Simulation summary

AlV2O4 (space group I4_1md) | r²SCANh | ΔHf -2.99 eV atom⁻¹
HfTaN3 (space group Cmcm) | B3LYP | calculated energy band gap 0.53 eV
MnRu2Se5 (space group R3m) | r²SCAN+rVV10 | calculated energy band gap 0.22 eV
Ba2SmMgN3 (space group C2/m) | r²SCAN+rVV10 (remark: 4f levels left out) | calculated energy band gap 0.81 eV
Mn3Co2 (space group R-3m), (20-25) surface | r2SCAN meta-GGA | surface formation energy 2.12 J/m²
RuV2O5 (space group Pmn2_1) | r²SCAN+U | calculated density 5.70 g cm⁻³ | energy relative to the most stable decomposition products 62 meV atom⁻¹ | DOS(EF) 0.17 per eV per atom
brannerite-type MgV2O6 | r2SCAN meta-GGA | calculated density 3.65 g cm⁻³ | energy relative to the most stable decomposition products 13 meV atom⁻¹ | cohesive energy per atom 5.78 eV atom⁻¹
FeCuC (space group Pm) | r2SCAN meta-GGA | largest atomic magnetic moment 2.89 μB | unsigned degree of spin polarisation at EF 43 %
Nd2Zr3N3 (space group C2/m) | r2SCAN meta-GGA | atomic volume 17.2 Å³ per atom
Ta7Si (space group P6_3/mmc) | r2SCAN meta-GGA | calculated density 15.30 g cm⁻³ | energy relative to the most stable decomposition products 190 meV atom⁻¹ | cohesive energy per atom 7.60 eV atom⁻¹ | DOS(EF) 1.06 per eV per atom
TaO (space group Pm-3m) | r2SCAN meta-GGA | magnetization M 0.00 μB/atom
NbFe2 (space group Fd-3m), double counting: fixed, bands: pbesol, kelvin: 600 | PBEsol+DMFT at 600 K with a fixed double counting | magnetic-ion contribution to the states at the poorer edge of the DMFT gap (0 if there is no gap or a wide band sets it) 0.00 %
Ni2SiTe4 (space group R-3m) | r²SCAN+rVV10 | calculated density 7.08 g cm⁻³ | energy relative to the most stable decomposition products 36 meV atom⁻¹ | cohesive energy per atom 3.73 eV atom⁻¹ | DOS(EF) 0.55 per eV per atom
Pb5SnO8 (space group P2/m) | r²SCAN+rVV10 | calculated density 8.62 g cm⁻³ | energy relative to the most stable decomposition products 2 meV atom⁻¹ | cohesive energy per atom 4.37 eV atom⁻¹
BiTa2S7 (space group Pm) | r²SCAN+rVV10 | atomic volume 21.9 Å³ per atom
GaSi2 (space group P-1) | r2SCAN meta-GGA | atomic volume 20.0 Å³ per atom